First-principles data

* Mg₄Ga₂Al (space group P1̄): r²SCAN average Bader charge of Mg 1.39 e, average Bader charge of Ga -1.98 e, average Bader charge of Al -1.60 e
* Fe(OH)Br (space group C2/m): r2SCAN+U+rVV10 average Bader charge of Fe 1.40 e, average Bader charge of O -1.31 e, average Bader charge of H 0.59 e, average Bader charge of Br -0.68 e
* epsilon-Fe2N-type W₂C: r²SCAN average Bader charge of W 0.88 e, average Bader charge of C -1.76 e
* Fe₂CoAl₈ (space group C2/m): r²SCAN average Bader charge of Fe -3.11 e, average Bader charge of Co -4.11 e, average Bader charge of Al 1.29 e
* MgNi₂Ge (space group Cmcm): r²SCAN average Bader charge of Mg 1.60 e, average Bader charge of Ni -0.65 e, average Bader charge of Ge -0.30 e
* Ba8Pd2In (space group C2/m): r²SCAN average Bader charge of Ba 0.77 e, average Bader charge of Pd -1.99 e, average Bader charge of In -2.14 e
* Ca₁₀V₃O₁₂(PO₄)₃F₂ (space group P6̄): r²SCAN average Bader charge of Ca 1.66 e, average Bader charge of V 2.22 e, average Bader charge of P 3.86 e, average Bader charge of O -1.38 e, average Bader charge of F -0.86 e
* Ba₈Au₃Si₄₃ (space group R32): r²SCAN average Bader charge of Ba 1.31 e, average Bader charge of Au -1.20 e, average Bader charge of Si -0.16 e
* C₇H₆N₄ (space group P2₁/c): r2SCAN+rVV10 average Bader charge of C 0.18 e, average Bader charge of H 0.10 e, average Bader charge of N -0.46 e
* VSbO₂Cl (space group P2₁/m): r2SCAN+U average Bader charge of V 1.49 e, average Bader charge of Sb 1.92 e, average Bader charge of O -1.34 e, average Bader charge of Cl -0.74 e
* AgAu₆Al (space group P4/mmm): r²SCAN average Bader charge of Ag 0.26 e, average Bader charge of Au -0.33 e, average Bader charge of Al 1.72 e
* Sc2Ga2Sn (space group P4/mbm): r²SCAN average Bader charge of Sc 1.46 e, average Bader charge of Ga -1.14 e, average Bader charge of Sn -0.65 e
* Sc₃NbPt₁₂ (space group P4/mmm): r²SCAN average Bader charge of Sc 1.72 e, average Bader charge of Nb 1.75 e, average Bader charge of Pt -0.58 e
* Mn4Fe2Ga3 (space group P-3m1): r²SCAN average Bader charge of Mn 0.32 e, average Bader charge of Fe -0.08 e, average Bader charge of Ga -0.37 e
* Sc₄N₂Te₃ (space group Pnma): r²SCAN average Bader charge of Sc 1.82 e, average Bader charge of N -1.75 e, average Bader charge of Te -1.26 e
* LuCl₃ (space group C2/m): r2SCAN+rVV10 average Bader charge of Lu 2.13 e, average Bader charge of Cl -0.71 e
* RbBa₂OsO₆ (space group P2₁/c): r²SCAN average Bader charge of Rb 0.84 e, average Bader charge of Ba 1.62 e, average Bader charge of Os 2.77 e, average Bader charge of O -1.14 e
* SrCa5Ag6 (space group P2/m): r²SCAN average Bader charge of Sr 1.27 e, average Bader charge of Ca 1.34 e, average Bader charge of Ag -1.33 e
* Ca₃Tl₅ (space group Cmcm): r²SCAN average Bader charge of Ca 1.36 e, average Bader charge of Tl -0.82 e
* Hf₂TiCo₂Si₃ (space group Cmcm): r²SCAN average Bader charge of Hf 1.52 e, average Bader charge of Ti 1.29 e, average Bader charge of Co -0.85 e, average Bader charge of Si -0.88 e
* Sr₈MgMn₆O₂₀ (space group P1): r2SCAN+U average Bader charge of Sr 1.61 e, average Bader charge of Mg 1.72 e, average Bader charge of Mn 1.88 e, average Bader charge of O -1.29 e
* α-P₄S₅: r2SCAN+rVV10 average Bader charge of P 0.82 e, average Bader charge of S -0.66 e
* Cr₂Ni₅Ru (space group Immm): r²SCAN average Bader charge of Cr 0.70 e, average Bader charge of Ni -0.22 e, average Bader charge of Ru -0.28 e
* C₁₄H₁₂Ag₂N₈S₂ (space group Aea2): r2SCAN+rVV10 average Bader charge of Ag 0.57 e, average Bader charge of C 0.49 e, average Bader charge of N -1.18 e, average Bader charge of H 0.09 e, average Bader charge of S 0.18 e
* Nb2RhS6 (space group C2/m): r2SCAN+rVV10 average Bader charge of Rh 0.32 e, average Bader charge of Nb 1.90 e, average Bader charge of S -0.69 e
* C15H13BrO3S (space group P21): r2SCAN+rVV10 average Bader charge of C 0.15 e, average Bader charge of H 0.07 e, average Bader charge of O -1.18 e, average Bader charge of S 0.38 e, average Bader charge of Br -0.06 e
* LaPdCuGe2 (space group P4/nmm): r²SCAN average Bader charge of La 1.59 e, average Bader charge of Pd -0.85 e, average Bader charge of Cu -0.21 e, average Bader charge of Ge -0.26 e
* Rb2Li2PuO6 (space group R-3m): r²SCAN average Bader charge of Rb 0.87 e, average Bader charge of Li 0.90 e, average Bader charge of Pu 2.82 e, average Bader charge of O -1.06 e
* ZrPd2Zn (space group Pmmn): r²SCAN average Bader charge of Zr 1.70 e, average Bader charge of Pd -0.88 e, average Bader charge of Zn 0.05 e
* Mg₃Ge₂O₅(OH)₄ (space group P31m): r2SCAN+rVV10 average Bader charge of Mg 1.76 e, average Bader charge of Ge 2.48 e, average Bader charge of O -1.40 e, average Bader charge of H 0.59 e
* C3H10Cl2N2Pt (space group Pbcm): r2SCAN+rVV10 average Bader charge of N -1.06 e, average Bader charge of H 0.20 e, average Bader charge of Pt 0.64 e, average Bader charge of C 0.21 e, average Bader charge of Cl -0.58 e
* Ti4SnN2Se (space group P-6m2): r²SCAN average Bader charge of Ti 1.49 e, average Bader charge of Sn -0.91 e, average Bader charge of N -1.94 e, average Bader charge of Se -1.18 e